According to transition-state theory on r2SCAN+rVV10, the reaction WCl5 → WCl3* + Cl* + Cl* (in which further bonds part too) on clean ruthenium (0001) surface (in-plane cell area 1.01 nm², pressure of the gas 10 Pa) (remark: this method missed its lab check on sticking probabilities; other bonds change too) has a log10 of the reverse rate constant in s⁻¹ (250 °C) of 4.2.
According to transition-state theory on optB88-vdW//r2SCAN+rVV10, the reaction [C4H9S]* + WF6 → F* + [C4H9S]WF5 at a full inhibitor layer of butanethiol (bound by BuSH → C4H9S* + ½ H2; 5.6 per nm²) on clean TiN(100) (in-plane cell area 1.78 nm², pressure of the gas 10 Pa) (remark: not checked against measurements; from a constrained structure, not a true saddle; in the adsorbed product the ligand only bridges to the surface; other bonds change too; the constraint may raise the top; the reference layer relaxed to a lower form; the top may be a constrained point on the way into the layer; with estimated vibrations) has a log10 of the reverse rate constant in s⁻¹ (400 °C) of 8.4.
According to transition-state theory on optB88-vdW//r2SCAN+rVV10, the reaction EtI → C2H4* + I* + H* (in which further bonds part too; EtI = iodoethane) on clean tungsten (110) surface (in-plane cell area 1.13 nm², pressure of the gas 10 Pa) (remark: r2SCAN+rVV10 missed its lab check on sticking probabilities; a structure isn't fully relaxed; other bonds change too) has a log10 of the reverse rate constant in s⁻¹ (250 °C) of -12.3.
At the transition-state theory on r2SCAN+rVV10 level, the reaction O-[C5H13O2Si]* + Hf(OtBu)4 → O-Hf(OtBu)3* + [C5H13O2Si]OtBu* (Hf(OtBu)4 = tetrakis(tert-butoxo)hafnium) at a full inhibitor layer of trimethoxy(propyl)silane (bound by Si(nPr)(OMe)3 + H* → SiC5H13O2* + CH4O; 2.5 per nm²) on non-crystalline HfO2 with 6.7 surface OH groups per square nanometer (in-plane cell area 1.19 nm², pressure of the gas 10 Pa) (remark: not checked against measurements; a higher saddle may lie on the way; an unconfirmed saddle; one patch of a glass that a learned potential made; other bonds change too; with estimated vibrations) shows a log10 of the reverse rate constant in s⁻¹ (250 °C) of 2.5.